- MoBr₄(g) + 4/3 (CH₃)₂NNH₂(g) = Mo(s) + 4/3 CH₃NCH₂(g) + 2/3 N₂(g) + 4 HBr(g): rev-vdW-DF2 (remark: this method missed its lab check, putting depositions too far uphill) reaction energy from total electronic energies 1.56 eV, ΔrG at 200 °C, pi = 1 bar for every gas -1.40 eV, ΔrG at 300 °C, pi = 1 bar for every gas -1.90 eV, ΔrG at 400 °C, pi = 1 bar for every gas -2.39 eV
- post-reaction complex of the ligand exchange GaF₃ + AlH₃ → GaHF₂ + AlH₂F in the gas phase, spin-zero state: PW6B95-D3(BJ)//ωB97X-D3(BJ) (remark: not checked against measurements) enthalpy relative to the separated reactants at 298 K -315.8 kJ mol⁻¹